Relaxed structures from a DFT study of P on Si's site next to Sc on Si's site in SiC (P63mc)

They can include metastable forms and reference structures, such as a clean host or a free molecule. Learned potentials proposed many of the starting structures, and made any amorphous part.

A periodic cell (C200PScSi198, charge +1, net moment 1 μB), relaxed in HSE06:
400
Lattice="15.3638 0 0 -7.6819 13.3055 0 0 0 20.1123" pbc="T T T"
Si 0 -0.001 -0.001
Si 3.072 -0.001 -0.002
Si 6.146 0 -0.002
Si 9.218 0 -0.002
Si 12.291 0 -0.001
Si 7.681 7.984 -0.002
Si -3.073 10.644 -0.002
Si 0 10.645 -0.001
Si 3.072 10.645 -0.001
Si 6.146 10.644 -0.001
C 0.001 -0.001 1.888
C 3.071 -0.001 1.888
C 6.146 0 1.885
C 9.218 0 1.886
C 12.291 0 1.886
C -1.536 2.66 1.883
C 1.536 2.662 1.882
C 4.609 2.661 1.883
C 7.681 2.66 1.885
C 10.755 2.66 1.885
C -3.073 5.32 1.883
C 0 5.322 1.884
C 3.072 5.322 1.884
C 6.144 5.32 1.883
C 9.218 5.32 1.884
C -4.609 7.984 1.886
C -1.535 7.983 1.882
C 1.536 7.983 1.884
C 4.607 7.983 1.882
C 7.681 7.984 1.887
C -6.145 10.644 1.887
C -3.074 10.644 1.887
C 0 10.645 1.885
C 3.072 10.645 1.885
C 6.146 10.644 1.888
Si 0 1.775 2.509
Si 3.072 1.776 2.507
Si 6.145 1.774 2.511
Si 9.218 1.774 2.512
Si 12.291 1.773 2.512
Si -1.536 4.434 2.509
Si 1.536 4.435 2.511
Si 4.607 4.434 2.51
Si 7.681 4.434 2.51
Si 10.755 4.434 2.51
Si -3.07 7.094 2.505
Si 0 7.096 2.511
Si 3.071 7.096 2.51
Si 6.142 7.094 2.505
Si 9.218 7.094 2.507
Si -4.611 9.759 2.513
Si -1.536 9.756 2.51
Si 1.536 9.757 2.511
Si 4.607 9.756 2.509
Si 7.684 9.759 2.515
Si -6.146 12.414 2.515
Si -3.071 12.419 2.51
Si 0 12.419 2.513
Si 3.073 12.418 2.513
Si 6.145 12.419 2.513
C 0.001 1.776 4.401
C 3.072 1.778 4.399
C 6.144 1.774 4.406
C 9.218 1.774 4.405
C 12.292 1.773 4.405
C -1.535 4.434 4.402
C 1.535 4.435 4.406
C 4.606 4.434 4.404
C 7.68 4.434 4.404
C 10.755 4.434 4.404
C -3.067 7.092 4.396
C 0 7.095 4.405
C 3.07 7.095 4.404
C 6.138 7.092 4.397
C 9.218 7.094 4.4
C -4.611 9.758 4.414
C -1.535 9.756 4.403
C 1.535 9.757 4.404
C 4.606 9.755 4.4
C 7.685 9.758 4.416
C -6.145 12.413 4.417
C -3.071 12.419 4.404
C -0.001 12.419 4.408
C 3.073 12.419 4.407
C 6.146 12.419 4.407
Si -0.001 0.006 5.02
Si 3.075 0.006 5.007
Si 6.145 0.001 5.025
Si 9.219 0 5.026
Si 12.291 0 5.027
Si -1.536 2.662 5.022
Si 1.536 2.662 5.022
Si 4.608 2.662 5.021
Si 7.682 2.661 5.023
Si 10.755 2.66 5.024
Si -3.07 5.319 5.019
Si -0.001 5.322 5.024
Si 3.071 5.323 5.023
Si 6.142 5.319 5.019
Si 9.218 5.319 5.02
Si -4.601 7.974 5.003
Si -1.535 7.982 5.022
Si 1.535 7.983 5.024
Si 4.605 7.982 5.021
Si 7.673 7.975 5.004
Si -6.144 10.641 5.046
Si -3.067 10.644 5.019
Si 0.001 10.644 5.023
Si 3.071 10.644 5.023
Si 6.138 10.642 5.018
C 0.005 0.013 6.905
C 3.076 0.016 6.889
C 6.142 0.003 6.921
C 9.218 0.001 6.914
C 12.294 0 6.916
C -1.535 2.663 6.909
C 1.538 2.661 6.917
C 4.607 2.663 6.915
C 7.681 2.661 6.912
C 10.756 2.66 6.912
C -3.068 5.317 6.907
C 0 5.322 6.913
C 3.07 5.323 6.911
C 6.138 5.317 6.907
C 9.218 5.319 6.91
C -4.59 7.965 6.887
C -1.537 7.984 6.912
C 1.534 7.983 6.911
C 4.604 7.981 6.91
C 7.661 7.965 6.887
C -3.063 10.645 6.908
C 0.002 10.644 6.91
C 3.069 10.643 6.91
C 6.132 10.638 6.898
C -6.14 10.64 6.993
Si 1.546 0.886 7.525
Si 4.605 0.894 7.53
Si 7.684 0.889 7.54
Si 10.756 0.887 7.541
Si 13.827 0.895 7.543
Si -0.002 3.549 7.539
Si 6.145 3.547 7.536
Si 9.22 3.544 7.539
Si 12.293 3.546 7.538
Si 3.072 3.554 7.54
Si -1.536 6.208 7.538
Si 1.534 6.211 7.54
Si 4.605 6.209 7.539
Si 7.674 6.194 7.53
Si 10.762 6.194 7.529
Si 9.217 8.801 7.469
Si -3.071 8.872 7.53
Si 0.001 8.871 7.539
Si 3.069 8.871 7.54
Si 6.137 8.87 7.532
Si -1.525 11.531 7.542
Si 1.537 11.531 7.541
Si 4.6 11.53 7.543
Si -4.562 11.574 7.529
Si 7.631 11.556 7.541
C 9.213 8.491 9.321
C 7.674 0.892 9.432
C 10.754 0.889 9.433
C 13.828 0.921 9.434
C 0.007 3.542 9.433
C 6.143 3.539 9.43
C 9.218 3.541 9.432
C 12.291 3.548 9.431
C 3.073 3.559 9.434
C -1.536 6.213 9.433
C 1.534 6.212 9.433
C 4.605 6.211 9.433
C 7.664 6.164 9.425
C 10.769 6.17 9.425
C -3.089 8.894 9.43
C -0.002 8.873 9.433
C 3.066 8.872 9.433
C 6.141 8.873 9.43
C -1.5 11.535 9.436
C 1.534 11.535 9.433
C 4.571 11.531 9.434
C 7.508 11.631 9.375
C -4.431 11.717 9.394
C 1.6 0.861 9.451
C 4.577 0.906 9.458
Sc 9.218 10.562 9.904
P 3.109 0.028 10.047
Si 9.218 0 10.056
Si 12.292 0.003 10.054
Si 15.342 0.007 10.063
Si -1.538 2.673 10.061
Si 1.547 2.675 10.064
Si 4.606 2.692 10.068
Si 7.683 2.661 10.058
Si 10.757 2.659 10.057
Si -3.054 5.307 10.063
Si 0.004 5.324 10.057
Si 3.067 5.332 10.058
Si 6.123 5.306 10.062
Si 9.217 5.306 10.058
Si -4.554 7.922 10.083
Si 7.614 7.919 10.081
Si -1.533 7.99 10.058
Si 1.533 7.984 10.057
Si 4.597 7.985 10.058
Si 0.017 10.645 10.06
Si 3.057 10.646 10.059
Si -3.029 10.677 10.067
Si 6.106 10.661 10.058
Si -1.525 13.302 10.063
C 0 0.004 11.941
C 3.079 0.006 11.87
C 6.148 0.004 11.941
C 9.218 0.002 11.94
C 12.292 0.002 11.94
C -1.536 2.665 11.944
C 1.536 2.664 11.941
C 4.61 2.669 11.945
C 7.682 2.663 11.941
C 10.756 2.662 11.941
C -3.07 5.321 11.945
C -0.001 5.323 11.941
C 3.071 5.325 11.943
C 6.141 5.321 11.944
C 9.218 5.321 11.94
C -1.538 7.986 11.942
C 1.534 7.985 11.942
C 4.606 7.984 11.943
C 7.675 7.978 11.949
C -3.07 10.646 11.944
C 0.002 10.645 11.944
C 3.069 10.644 11.944
C 6.14 10.644 11.944
C -4.605 7.979 11.95
C 9.218 10.633 12.046
Si -0.003 1.775 12.575
Si 3.073 1.79 12.564
Si 6.149 1.779 12.574
Si 9.22 1.775 12.572
Si 12.292 1.774 12.572
Si -1.534 4.435 12.578
Si 1.535 4.441 12.575
Si 4.606 4.442 12.58
Si 7.681 4.435 12.574
Si 10.756 4.434 12.574
Si -3.067 7.092 12.583
Si 0 7.098 12.573
Si 3.069 7.099 12.575
Si 6.136 7.094 12.582
Si 9.216 7.092 12.577
Si -4.615 9.761 12.59
Si -1.532 9.758 12.577
Si 1.537 9.758 12.577
Si 4.605 9.76 12.576
Si 7.681 9.763 12.588
Si -6.157 12.399 12.563
Si -3.06 12.414 12.565
Si 0.006 12.418 12.574
Si 3.074 12.419 12.571
Si 6.143 12.417 12.573
C -0.001 1.777 14.462
C 3.073 1.769 14.45
C 6.146 1.776 14.461
C 9.218 1.775 14.462
C 12.291 1.774 14.462
C -1.536 4.436 14.465
C 1.536 4.435 14.463
C 4.607 4.436 14.466
C 7.681 4.436 14.463
C 10.754 4.436 14.463
C -3.071 7.094 14.468
C -0.001 7.097 14.463
C 3.071 7.097 14.464
C 6.142 7.094 14.467
C 9.218 7.098 14.465
C -4.597 9.749 14.478
C -1.535 9.759 14.465
C 1.536 9.758 14.466
C 4.606 9.757 14.465
C 7.67 9.751 14.478
C -6.138 12.434 14.458
C -3.08 12.423 14.452
C -0.001 12.42 14.462
C 3.073 12.419 14.462
C 6.148 12.418 14.464
Si 0.002 0.003 15.084
Si 3.071 0.002 15.088
Si 6.145 0.002 15.082
Si 9.219 0.001 15.085
Si 12.292 0 15.085
Si -1.537 2.662 15.086
Si 1.535 2.661 15.082
Si 4.61 2.661 15.083
Si 7.683 2.662 15.085
Si 10.755 2.661 15.085
Si -3.073 5.321 15.088
Si -0.001 5.323 15.087
Si 3.071 5.324 15.087
Si 6.145 5.322 15.089
Si 9.218 5.323 15.087
Si -4.607 7.981 15.093
Si -1.535 7.984 15.088
Si 1.535 7.984 15.087
Si 4.606 7.985 15.088
Si 7.678 7.982 15.093
Si -6.145 10.645 15.073
Si -3.071 10.643 15.088
Si 0.001 10.645 15.087
Si 3.072 10.646 15.087
Si 6.142 10.643 15.092
C 0 0 16.969
C 3.074 0.001 16.97
C 6.144 0 16.967
C 9.218 0 16.969
C 12.291 0 16.97
C -1.536 2.66 16.97
C 1.538 2.66 16.967
C 4.608 2.66 16.967
C 7.681 2.661 16.969
C 10.754 2.661 16.97
C -3.073 5.322 16.972
C 0 5.323 16.97
C 3.072 5.323 16.97
C 6.145 5.322 16.972
C 9.218 5.322 16.971
C -4.609 7.981 16.975
C -1.536 7.984 16.971
C 1.536 7.984 16.971
C 4.608 7.984 16.972
C 7.681 7.981 16.975
C -6.146 10.646 16.965
C -3.071 10.648 16.971
C 0 10.646 16.971
C 3.072 10.646 16.971
C 6.143 10.646 16.975
Si 1.536 0.887 17.598
Si 4.609 0.887 17.599
Si 7.682 0.887 17.597
Si 10.755 0.887 17.599
Si 13.828 0.886 17.599
Si 0 3.548 17.597
Si 3.072 3.548 17.598
Si 6.145 3.547 17.598
Si 9.218 3.547 17.599
Si 12.291 3.547 17.599
Si -1.537 6.209 17.599
Si 1.536 6.21 17.599
Si 4.608 6.209 17.599
Si 7.682 6.208 17.602
Si 10.754 6.208 17.602
Si -3.073 8.871 17.599
Si 0 8.871 17.6
Si 3.072 8.871 17.6
Si 6.145 8.871 17.601
Si 9.218 8.872 17.598
Si -4.61 11.531 17.598
Si -1.536 11.532 17.6
Si 1.536 11.532 17.6
Si 4.608 11.532 17.602
Si 7.682 11.531 17.598
C 1.536 0.887 19.49
C 4.609 0.887 19.491
C 7.681 0.887 19.489
C 10.754 0.887 19.49
C 13.828 0.886 19.491
C 0 3.548 19.488
C 3.073 3.548 19.489
C 6.145 3.547 19.488
C 9.218 3.547 19.49
C 12.291 3.547 19.49
C -1.537 6.209 19.49
C 1.536 6.209 19.49
C 4.609 6.209 19.49
C 7.682 6.209 19.492
C 10.754 6.209 19.492
C -3.073 8.871 19.49
C 0 8.871 19.49
C 3.072 8.871 19.49
C 6.145 8.87 19.492
C 9.218 8.871 19.491
C -4.61 11.531 19.49
C -1.537 11.532 19.492
C 1.536 11.532 19.491
C 4.609 11.532 19.493
C 7.682 11.531 19.491
Si -1.536 2.66 20.109
Si 1.536 2.661 20.108
Si 4.609 2.661 20.109
Si 7.681 2.66 20.109
Si 10.755 2.66 20.11
Si -3.073 5.321 20.109
Si 0 5.322 20.109
Si 3.072 5.322 20.11
Si 6.145 5.321 20.109
Si 9.218 5.321 20.11
Si -4.609 7.984 20.11
Si -1.536 7.984 20.109
Si 1.536 7.984 20.11
Si 4.608 7.983 20.109
Si -6.146 10.644 20.11

A periodic cell (C200PScSi198), relaxed in HSE06:
400
Lattice="15.3638 0 0 -7.6819 13.3055 0 0 0 20.1123" pbc="T T T"
Si 3.073 0.001 -0.001
Si 6.145 0.001 -0.001
Si 1.537 2.661 -0.001
Si 4.609 2.661 -0.001
Si 7.681 2.661 -0.001
Si 10.755 2.662 -0.002
Si -3.073 5.323 -0.001
Si 0 5.323 0
Si 3.073 5.322 0
Si 6.145 5.322 0
Si 9.219 5.323 0
Si -4.609 7.984 -0.002
Si -1.537 7.983 -0.001
Si 1.535 7.984 -0.001
Si -3.073 10.644 -0.001
Si -0.001 10.644 -0.001
Si 3.072 10.644 -0.002
C 3.072 0.001 1.886
C 6.145 0.001 1.886
C 9.218 -0.001 1.882
C 12.291 0 1.884
C 15.362 0 1.881
C -1.537 2.661 1.883
C 1.537 2.66 1.886
C 4.609 2.661 1.886
C 7.681 2.661 1.886
C 10.755 2.662 1.883
C -3.073 5.322 1.885
C -0.001 5.322 1.886
C 3.073 5.322 1.887
C 6.144 5.322 1.886
C 9.219 5.323 1.885
C -4.609 7.984 1.885
C -1.537 7.983 1.886
C 1.535 7.984 1.884
C 4.609 7.985 1.882
C 7.682 7.984 1.883
C -6.146 10.644 1.883
C -3.073 10.643 1.885
C -0.001 10.644 1.885
C 3.072 10.645 1.884
C 6.145 10.645 1.884
Si -0.001 1.773 2.51
Si 3.075 1.776 2.516
Si 6.143 1.775 2.518
Si 9.22 1.773 2.51
Si 12.291 1.774 2.512
Si -1.537 4.435 2.513
Si 1.536 4.435 2.514
Si 4.609 4.432 2.519
Si 7.683 4.436 2.513
Si 10.755 4.435 2.513
Si -3.073 7.096 2.514
Si 0 7.096 2.514
Si 3.073 7.098 2.51
Si 6.145 7.099 2.51
Si 9.218 7.096 2.513
Si -4.61 9.757 2.513
Si -1.537 9.757 2.514
Si 1.536 9.758 2.513
Si 4.608 9.758 2.512
Si 7.681 9.758 2.512
Si -6.148 12.417 2.508
Si -3.072 12.417 2.511
Si 0.001 12.419 2.512
Si 3.072 12.419 2.512
Si 6.145 12.419 2.512
C -0.003 1.771 4.4
C 3.076 1.775 4.412
C 6.143 1.775 4.413
C 9.222 1.772 4.398
C 12.291 1.773 4.402
C -1.536 4.435 4.406
C 1.536 4.434 4.405
C 4.609 4.431 4.414
C 7.683 4.436 4.402
C 10.755 4.435 4.405
C -3.073 7.096 4.406
C 0 7.096 4.407
C 3.073 7.101 4.399
C 6.145 7.102 4.398
C 9.218 7.097 4.405
C -4.61 9.758 4.407
C -1.538 9.758 4.408
C 1.536 9.758 4.403
C 4.608 9.76 4.403
C 7.681 9.759 4.404
C -6.151 12.416 4.398
C -3.073 12.416 4.403
C 0.002 12.418 4.402
C 3.073 12.419 4.404
C 6.145 12.419 4.405
Si 9.219 0.001 5.025
Si 12.29 0.001 5.025
Si 15.362 0 5.023
Si 1.531 2.657 5.02
Si 7.689 2.66 5.019
Si 10.756 2.66 5.024
Si 13.826 2.66 5.024
Si -3.073 5.321 5.027
Si 0 5.321 5.029
Si 3.072 5.329 5.021
Si 6.147 5.33 5.019
Si 9.218 5.322 5.028
Si -1.537 7.982 5.028
Si 1.537 7.985 5.025
Si 4.609 7.986 5.024
Si 7.681 7.985 5.024
Si 10.754 7.982 5.026
Si -3.075 10.645 5.027
Si 0.001 10.645 5.025
Si 3.072 10.645 5.025
Si 6.144 10.645 5.025
Si 9.216 10.644 5.023
Si -4.615 13.301 5.007
Si -1.534 13.303 5.022
Si 4.611 2.66 5.057
C 9.217 0 6.913
C 12.291 0 6.913
C 1.524 2.65 6.901
C 7.698 2.656 6.892
C 10.759 2.66 6.909
C 13.825 2.659 6.909
C -3.072 5.321 6.913
C 0.001 5.32 6.916
C 3.071 5.338 6.894
C 6.148 5.341 6.892
C 9.218 5.323 6.914
C -4.61 7.983 6.913
C -1.537 7.983 6.915
C 1.535 7.987 6.91
C 4.608 7.988 6.91
C 7.682 7.989 6.909
C -3.077 10.646 6.922
C 0.001 10.643 6.91
C 3.072 10.646 6.912
C 6.144 10.646 6.912
C 9.215 10.644 6.915
C -7.682 13.304 6.917
C -4.623 13.292 6.886
C -1.533 13.297 6.905
C 4.611 2.656 6.976
Si 4.595 0.834 7.525
Si 1.544 0.881 7.523
Si 7.679 0.891 7.535
Si 10.754 0.889 7.541
Si 13.826 0.888 7.539
Si -0.006 3.543 7.543
Si 9.226 3.546 7.544
Si 12.292 3.546 7.541
Si 3.032 3.577 7.538
Si 6.196 3.579 7.535
Si -1.536 6.207 7.543
Si 1.536 6.216 7.545
Si 4.61 6.211 7.536
Si 7.684 6.217 7.544
Si 10.755 6.208 7.542
Si -3.075 8.867 7.541
Si 0.001 8.871 7.542
Si 3.072 8.872 7.541
Si 6.144 8.871 7.541
Si 9.217 8.869 7.539
Si -4.618 11.532 7.53
Si -1.531 11.525 7.544
Si 1.536 11.532 7.541
Si 4.607 11.532 7.541
Si 7.677 11.529 7.54
C 4.544 0.614 9.379
C 1.596 0.847 9.449
C 7.658 0.893 9.43
C 10.755 0.886 9.434
C 13.838 0.885 9.433
C -0.033 3.531 9.435
C 9.266 3.547 9.435
C 12.296 3.547 9.433
C 2.881 3.667 9.361
C 6.357 3.676 9.353
C -1.538 6.209 9.434
C 1.517 6.248 9.435
C 4.611 6.212 9.429
C 10.761 6.213 9.434
C 7.708 6.256 9.435
C -3.08 8.874 9.433
C -0.002 8.872 9.433
C 3.072 8.876 9.434
C 6.145 8.876 9.433
C 9.227 8.881 9.432
C -1.517 11.495 9.436
C 1.535 11.533 9.434
C 4.607 11.533 9.433
C 7.674 11.527 9.435
C -4.644 11.546 9.459
Sc 4.624 2.67 9.958
Si 7.719 2.686 10.047
Si 3.045 5.35 10.047
Si 6.181 5.353 10.045
P -4.607 13.257 10.04
Si 9.21 0.003 10.054
Si 1.521 2.685 10.056
Si 10.772 2.661 10.058
Si 13.815 2.659 10.059
Si -3.071 5.321 10.055
Si 0.001 5.322 10.052
Si 9.224 5.326 10.052
Si -1.535 7.984 10.054
Si 1.53 7.998 10.058
Si 4.608 7.984 10.054
Si 7.689 8.002 10.058
Si 10.754 7.981 10.056
Si -3.062 10.637 10.061
Si 0.011 10.63 10.059
Si 3.072 10.647 10.056
Si 6.136 10.643 10.057
Si 9.191 10.63 10.067
Si -1.537 13.255 10.058
Si 4.609 13.303 10.055
Si 7.679 13.291 10.062
C -0.001 0 11.941
C 9.216 0.002 11.941
C 12.291 0.001 11.941
C 1.534 2.659 11.941
C 7.686 2.663 11.941
C 10.759 2.66 11.945
C 13.825 2.658 11.944
C -3.072 5.321 11.941
C 0 5.32 11.94
C 3.072 5.327 11.941
C 6.148 5.328 11.941
C 9.22 5.323 11.941
C -4.61 7.983 11.941
C -1.537 7.983 11.94
C 1.536 7.988 11.944
C 4.609 7.985 11.942
C 7.682 7.989 11.944
C -3.074 10.641 11.941
C 0.002 10.643 11.945
C 3.072 10.646 11.942
C 6.143 10.645 11.943
C 9.213 10.64 11.945
C -4.61 13.297 11.869
C -1.535 13.304 11.942
C 4.613 2.664 12.096
Si -0.001 1.778 12.572
Si 3.081 1.792 12.576
Si 6.145 1.782 12.591
Si 9.218 1.778 12.571
Si 12.29 1.774 12.575
Si -1.536 4.435 12.57
Si 1.541 4.438 12.57
Si 4.611 4.436 12.589
Si 7.68 4.436 12.57
Si 10.754 4.435 12.57
Si -3.072 7.094 12.57
Si 0.002 7.095 12.569
Si 3.072 7.096 12.571
Si 6.145 7.096 12.571
Si 9.216 7.095 12.57
Si -4.611 9.752 12.572
Si -1.532 9.754 12.572
Si 1.538 9.758 12.575
Si 4.606 9.757 12.571
Si 7.675 9.755 12.578
Si -6.157 12.41 12.562
Si -3.06 12.412 12.562
Si 0.002 12.418 12.572
Si 3.071 12.42 12.57
Si 6.14 12.417 12.572
C -0.003 1.774 14.462
C 3.057 1.756 14.469
C 6.163 1.765 14.483
C 9.221 1.774 14.464
C 12.291 1.774 14.465
C -1.536 4.435 14.462
C 1.539 4.433 14.464
C 7.681 4.435 14.465
C 10.755 4.435 14.463
C 4.609 4.453 14.484
C -3.073 7.096 14.461
C 0 7.096 14.462
C 3.071 7.1 14.464
C 6.146 7.1 14.464
C 9.218 7.097 14.463
C -4.61 9.756 14.461
C -1.537 9.758 14.462
C 1.536 9.758 14.465
C 4.608 9.759 14.463
C 7.681 9.759 14.466
C -6.141 12.419 14.45
C -3.079 12.423 14.452
C 0 12.416 14.464
C 3.073 12.419 14.462
C 6.146 12.419 14.462
Si 0 0.001 15.08
Si 6.149 0 15.088
Si 9.218 0.001 15.084
Si 12.29 0 15.084
Si -1.538 2.662 15.084
Si 1.533 2.658 15.086
Si 4.611 2.661 15.068
Si 7.687 2.661 15.091
Si 10.755 2.662 15.085
Si -3.073 5.322 15.083
Si 0.002 5.321 15.083
Si 3.073 5.327 15.091
Si 6.146 5.327 15.091
Si 9.217 5.321 15.084
Si -1.536 7.982 15.083
Si 1.536 7.984 15.084
Si 4.609 7.984 15.084
Si 7.681 7.983 15.085
Si 10.754 7.981 15.083
Si -6.145 10.644 15.081
Si -3.074 10.645 15.081
Si 0.001 10.644 15.085
Si 3.072 10.645 15.084
Si 6.144 10.645 15.085
Si -4.613 13.304 15.09
C 0.002 -0.001 16.966
C 9.218 0 16.97
C 12.291 0 16.97
C -1.536 2.662 16.97
C 1.535 2.661 16.972
C 4.607 2.66 16.964
C 7.685 2.663 16.976
C 10.755 2.662 16.971
C -3.073 5.323 16.969
C 0 5.323 16.97
C 3.07 5.324 16.976
C 6.148 5.324 16.976
C 9.219 5.323 16.971
C -4.609 7.984 16.969
C -1.537 7.983 16.969
C 1.535 7.983 16.971
C 4.609 7.984 16.971
C 7.682 7.984 16.971
C -6.145 10.646 16.967
C -3.073 10.645 16.967
C -0.001 10.644 16.971
C 3.072 10.645 16.97
C 6.145 10.645 16.97
C -4.61 13.302 16.973
C -1.538 13.301 16.973
Si 1.537 0.887 17.598
Si 4.609 0.889 17.597
Si 7.681 0.887 17.599
Si 10.754 0.888 17.598
Si 13.828 0.887 17.596
Si 0 3.549 17.599
Si 3.074 3.548 17.597
Si 6.144 3.548 17.597
Si 9.219 3.549 17.602
Si 12.291 3.549 17.598
Si -1.536 6.209 17.598
Si 1.535 6.21 17.602
Si 4.609 6.209 17.6
Si 7.683 6.209 17.602
Si 10.755 6.209 17.598
Si -3.073 8.87 17.597
Si 0 8.87 17.599
Si 3.072 8.87 17.598
Si 6.145 8.87 17.598
Si 9.218 8.87 17.597
Si -4.609 11.53 17.6
Si -1.537 11.53 17.6
Si 1.536 11.531 17.598
Si 4.608 11.531 17.599
Si 7.682 11.531 17.597
C 1.536 0.887 19.49
C 4.609 0.887 19.49
C 7.681 0.887 19.49
C 10.755 0.887 19.489
C 13.827 0.887 19.488
C 0 3.549 19.491
C 3.073 3.548 19.491
C 6.144 3.548 19.49
C 9.219 3.549 19.493
C 12.291 3.549 19.489
C -1.537 6.21 19.49
C 1.536 6.21 19.493
C 4.609 6.21 19.492
C 7.682 6.21 19.493
C 10.755 6.21 19.49
C -3.073 8.871 19.489
C -0.001 8.87 19.49
C 3.072 8.871 19.49
C 6.146 8.871 19.489
C 9.219 8.871 19.488
C -4.609 11.531 19.491
C -1.537 11.531 19.492
C 1.536 11.531 19.49
C 4.609 11.531 19.49
C 7.682 11.531 19.488
Si -0.001 0 20.108
Si 9.218 0 20.11
Si 12.291 0 20.11
Si -1.537 2.662 20.11
Si 4.609 7.984 20.11
Si 7.682 7.984 20.11
Si -6.146 10.644 20.11
Si 6.145 10.644 20.11
